First-principles data

r2SCAN+rVV10 gives a random solid solution of Cd0.371Pb0.629Te (Fm-3m) (remark: The semilocal gap was 0.11 eV narrower at other k-points than at the end members' valleys, so the gap is too wide by about that) an average Pb–Te nearest-neighbor distance of 3.22 angstrom and an average Cd–Te nearest-neighbor distance of 3.08 angstrom. r2SCAN with HSE06 band edges predicts that the point defect V_O in Ta7BiO19 (P-6c2) (site 4h at 1/3 2/3 0.17) (remark: further charges may be stable) has an E_ZPL (hole capture, initial charge +1) of 3.13 eV, a lattice relaxation energy for hole capture by the +1 charge state of 1.06 eV, a mean phonon energy ħω for hole capture at q = +1 of 67 meV, a HR factor S, lower limit (h⁺ capture, charge state +1) of 15.9, a classical energy barrier for hole capture by multiphonon emission at charge +1 of 1.00 eV and an emission peak energy for radiative hole capture in charge state +1 of 2.07 eV. r2SCAN+rVV10 with HSE06 band edges predicts that the point defect Be_Sn in SnBeAg2Se4 (I-4) (remark: further charges may be stable) has a N_unpaired (q = 0) of 2, a N_unpaired (q = -1) of 1 and a N_unpaired (q = -2) of 0.00. r2SCAN with HSE06 band edges predicts that the point defect V_O in orthorhombic perovskite InBiO3 (Pna2_1) (site 4a at 0.17 0.16 0.23) (remark: further charges may be stable) has a (2+/0) charge transition level above the VBM of 2.33 eV and a (2+/0) charge transition level below the CBM of 1.84 eV.